DFT results

r2SCAN predicts that Tl2ScF5 [#15] has a fluorine 2p occupation number per atom of 5.6 and a barycentre of the filled part of the F 2p band referenced to the valence band edge Ev of -2.76 eV.

r²SCAN+rVV10 predicts that La12Co5Ni [C2/m] has a nickel 3d occupation number per atom of 8.8 and an EF-referenced center of mass of the occupied Ni 3d partial DOS of -2.37 eV.

r2SCAN predicts that La2SF4 [#136] has a fluorine 2p occupation number per atom of 5.5 and a barycentre of the filled part of the F 2p band referenced to the valence band edge Ev of -3.73 eV.

r²SCAN+U+rVV10 gives Li2Mn3I8 [#166] a manganese 3d occupation number per atom of 5.3, a barycentre of the filled part of the Mn 3d band referenced to the valence band edge Ev of -3.90 eV, an iodine 5p occupation number per atom of 5.6 and a barycentre of the filled part of the I 5p band referenced to the valence band edge Ev of -1.89 eV.

r2SCAN predicts that MoCrAs3 [C2/m] has a molybdenum 4d occupation number per atom of 5.4, an EF-referenced center of mass of the occupied Mo 4d partial DOS of -2.63 eV, a chromium 3d occupation number per atom of 5.1, an EF-referenced center of mass of the occupied Cr 3d partial DOS of -2.20 eV, an arsenic 4s occupation number per atom of 1.6 and an EF-referenced center of mass of the occupied As 4s partial DOS of -11.19 eV.

r²SCAN+rVV10 predicts that SrCaTeSe [#160] has a tellurium 5s occupation number per atom of 1.8, a barycentre of the filled part of the Te 5s band referenced to the valence band edge Ev of -9.84 eV, a tellurium 5p occupation number per atom of 5.4, a barycentre of the filled part of the Te 5p band referenced to the valence band edge Ev of -1.38 eV, a selenium 4p occupation number per atom of 5.4 and a barycentre of the filled part of the Se 4p band referenced to the valence band edge Ev of -1.92 eV.

r²SCAN+rVV10 predicts that NiPdTe4 [P2/m] has a nickel 3d occupation number per atom of 8.8, an EF-referenced center of mass of the occupied Ni 3d partial DOS of -2.51 eV, a palladium 4d occupation number per atom of 9.1, an EF-referenced center of mass of the occupied Pd 4d partial DOS of -3.91 eV, a tellurium 5s occupation number per atom of 1.9 and an EF-referenced center of mass of the occupied Te 5s partial DOS of -11.77 eV.

r²SCAN+rVV10 predicts that NiBr2F8 [#2] has a nickel 3d occupation number per atom of 8.2, a barycentre of the filled part of the Ni 3d band referenced to the valence band edge Ev of -1.25 eV, a bromine 4p occupation number per atom of 3.3, a barycentre of the filled part of the Br 4p band referenced to the valence band edge Ev of -4.45 eV, a fluorine 2p occupation number per atom of 5.4 and a barycentre of the filled part of the F 2p band referenced to the valence band edge Ev of -3.82 eV.

r2SCAN gives YCrMnSi2 [#119] an yttrium 4d occupation number per atom of 2.2, an EF-referenced center of mass of the occupied Y 4d partial DOS of -2.94 eV, a chromium 3d occupation number per atom of 5.1, an EF-referenced center of mass of the occupied Cr 3d partial DOS of -2.37 eV, a manganese 3d occupation number per atom of 5.6 and an EF-referenced center of mass of the occupied Mn 3d partial DOS of -3.24 eV.

r2SCAN predicts that Y2Fe3CoSi4 [P-4m2] has an yttrium 4d occupation number per atom of 2.2, an EF-referenced center of mass of the occupied Y 4d partial DOS of -2.82 eV, an iron 3d occupation number per atom of 6.9, an EF-referenced center of mass of the occupied Fe 3d partial DOS of -2.37 eV, a cobalt 3d occupation number per atom of 8.0 and an EF-referenced center of mass of the occupied Co 3d partial DOS of -1.94 eV.

r²SCAN+rVV10 predicts that Cs2YPaS4 [#10] has a cesium 5p occupation number per atom of 5.9, an EF-referenced center of mass of the occupied Cs 5p partial DOS of -10.50 eV, an yttrium 4d occupation number per atom of 1.8, a protactinium 6d occupation number per atom of 2.5, a protactinium 5f occupation number per atom of 1.8 and an EF-referenced center of mass of the occupied Pa 5f partial DOS of -1.17 eV.

r²SCAN+rVV10 predicts that β-Sb2Te3 [C2/m] has an antimony 5s occupation number per atom of 1.9, an EF-referenced center of mass of the occupied Sb 5s partial DOS of -9.28 eV, an antimony 5p occupation number per atom of 2.9, an EF-referenced center of mass of the occupied Sb 5p partial DOS of -3.82 eV, a tellurium 5s occupation number per atom of 1.9 and an EF-referenced center of mass of the occupied Te 5s partial DOS of -11.64 eV.

r²SCAN+U gives Na3Mn3GeO8 [#12] an oxygen 2p occupation number per atom of 5.1 and a barycentre of the filled part of the O 2p band referenced to the valence band edge Ev of -3.33 eV.

r2SCAN gives LaGaSnGe [#47] a germanium 4s occupation number per atom of 1.5, an EF-referenced center of mass of the occupied Ge 4s partial DOS of -7.95 eV, a germanium 4p occupation number per atom of 2.5 and an EF-referenced center of mass of the occupied Ge 4p partial DOS of -2.46 eV.

r2SCAN predicts that Zr2Nb2Au [#139] has a zirconium 4d occupation number per atom of 3.0, an EF-referenced center of mass of the occupied Zr 4d partial DOS of -1.84 eV, a niobium 4d occupation number per atom of 4.3, an EF-referenced center of mass of the occupied Nb 4d partial DOS of -1.57 eV, a gold 5d occupation number per atom of 9.5 and an EF-referenced center of mass of the occupied Au 5d partial DOS of -5.42 eV.

r2SCAN predicts that La8Co3Ir [Cm] has a lanthanum 5d occupation number per atom of 2.1, an EF-referenced center of mass of the occupied La 5d partial DOS of -1.73 eV, a lanthanum 4f occupation number per atom of 0.2, an EF-referenced center of mass of the occupied La 4f partial DOS of -1.65 eV, a cobalt 3d occupation number per atom of 8.0 and an EF-referenced center of mass of the occupied Co 3d partial DOS of -1.91 eV.

r2SCAN gives Mg3Ag2Al7 [R-3m] a silver 4d occupation number per atom of 9.7, an EF-referenced center of mass of the occupied Ag 4d partial DOS of -6.11 eV, an aluminum 3p occupation number per atom of 2.6 and an EF-referenced center of mass of the occupied Al 3p partial DOS of -3.85 eV.

r2SCAN gives YPdAuSi2 [#119] an yttrium 4d occupation number per atom of 2.1, an EF-referenced center of mass of the occupied Y 4d partial DOS of -2.78 eV, a palladium 4d occupation number per atom of 9.3, an EF-referenced center of mass of the occupied Pd 4d partial DOS of -3.72 eV, a gold 5d occupation number per atom of 9.5 and an EF-referenced center of mass of the occupied Au 5d partial DOS of -5.88 eV.

r2SCAN predicts that CoRuTe4 [#14] has a cobalt 3d occupation number per atom of 7.9, an EF-referenced center of mass of the occupied Co 3d partial DOS of -1.88 eV, a ruthenium 4d occupation number per atom of 7.5, an EF-referenced center of mass of the occupied Ru 4d partial DOS of -2.37 eV, a tellurium 5s occupation number per atom of 1.8 and an EF-referenced center of mass of the occupied Te 5s partial DOS of -12.10 eV.

r2SCAN gives Fe2Pt2Cu3 [#12] an iron 3d occupation number per atom of 6.6, an EF-referenced center of mass of the occupied Fe 3d partial DOS of -3.36 eV, a platinum 5d occupation number per atom of 9.1, an EF-referenced center of mass of the occupied Pt 5d partial DOS of -3.81 eV, a copper 3d occupation number per atom of 9.8 and an EF-referenced center of mass of the occupied Cu 3d partial DOS of -2.91 eV.

r2SCAN gives LiPaZrS4 [Imma] a protactinium 6d occupation number per atom of 2.5, a protactinium 5f occupation number per atom of 1.8, an EF-referenced center of mass of the occupied Pa 5f partial DOS of -1.54 eV, a zirconium 4d occupation number per atom of 2.7, a sulfur 3p occupation number per atom of 4.6 and an EF-referenced center of mass of the occupied S 3p partial DOS of -4.08 eV.

r2SCAN gives Y12Ni6In [#204] an yttrium 4d occupation number per atom of 2.1, an EF-referenced center of mass of the occupied Y 4d partial DOS of -1.53 eV, a nickel 3d occupation number per atom of 8.9, an EF-referenced center of mass of the occupied Ni 3d partial DOS of -2.03 eV, an indium 5s occupation number per atom of 1.2 and an EF-referenced center of mass of the occupied In 5s partial DOS of -5.53 eV.

r²SCAN+U gives mullite-type Bi2Fe4O9 an oxygen 2p occupation number per atom of 5.1 and a barycentre of the filled part of the O 2p band referenced to the valence band edge Ev of -2.68 eV.

r²SCAN+U+rVV10 predicts that NaFe2(SO3)2(OH)·H2O [#2] has an iron 3d occupation number per atom of 6.2, a barycentre of the filled part of the Fe 3d band referenced to the valence band edge Ev of -3.41 eV, a hydrogen 1s occupation number per atom of 0.3, a barycentre of the filled part of the H 1s band referenced to the valence band edge Ev of -8.66 eV, a sulfur 3p occupation number per atom of 2.1 and a barycentre of the filled part of the S 3p band referenced to the valence band edge Ev of -6.65 eV.

r2SCAN gives SrAg2TeO6 [P21/c] an oxygen 2p occupation number per atom of 5.0 and a barycentre of the filled part of the O 2p band referenced to the valence band edge Ev of -2.98 eV.

r2SCAN predicts that Ca4RhGe [#15] has a rhodium 4d occupation number per atom of 9.0, an EF-referenced center of mass of the occupied Rh 4d partial DOS of -1.88 eV, a germanium 4s occupation number per atom of 1.8, an EF-referenced center of mass of the occupied Ge 4s partial DOS of -7.95 eV, a germanium 4p occupation number per atom of 4.3 and an EF-referenced center of mass of the occupied Ge 4p partial DOS of -1.57 eV.

r2SCAN gives Cu2SeS [P-4m2] a copper 3d occupation number per atom of 9.5, an EF-referenced center of mass of the occupied Cu 3d partial DOS of -2.69 eV, a selenium 4p occupation number per atom of 4.7, an EF-referenced center of mass of the occupied Se 4p partial DOS of -3.22 eV, a sulfur 3p occupation number per atom of 4.9 and an EF-referenced center of mass of the occupied S 3p partial DOS of -3.56 eV.

r2SCAN predicts that Y2NiPt4Al3 [#115] has an aluminum 3p occupation number per atom of 2.3 and an EF-referenced center of mass of the occupied Al 3p partial DOS of -3.64 eV.

r2SCAN gives Cu2Ag3Au8 [#10] a copper 3d occupation number per atom of 9.8, an EF-referenced center of mass of the occupied Cu 3d partial DOS of -2.55 eV, a silver 4d occupation number per atom of 9.9, an EF-referenced center of mass of the occupied Ag 4d partial DOS of -4.59 eV, a gold 5d occupation number per atom of 9.8 and an EF-referenced center of mass of the occupied Au 5d partial DOS of -4.33 eV.

r²SCAN+rVV10 gives Ti4NbTe8 [#12] a titanium 3d occupation number per atom of 2.8, an EF-referenced center of mass of the occupied Ti 3d partial DOS of -2.17 eV, a niobium 4d occupation number per atom of 4.3, an EF-referenced center of mass of the occupied Nb 4d partial DOS of -2.32 eV, a tellurium 5s occupation number per atom of 1.8 and an EF-referenced center of mass of the occupied Te 5s partial DOS of -11.51 eV.

r2SCAN gives La4NiPt3 [#25] a platinum 5d occupation number per atom of 8.9 and an EF-referenced center of mass of the occupied Pt 5d partial DOS of -3.48 eV.

r²SCAN+rVV10 predicts that Y4RuTe3 [Cmmm] has an yttrium 4d occupation number per atom of 2.0, an EF-referenced center of mass of the occupied Y 4d partial DOS of -2.78 eV, a ruthenium 4d occupation number per atom of 7.6, an EF-referenced center of mass of the occupied Ru 4d partial DOS of -1.92 eV, a tellurium 5s occupation number per atom of 1.7 and an EF-referenced center of mass of the occupied Te 5s partial DOS of -12.20 eV.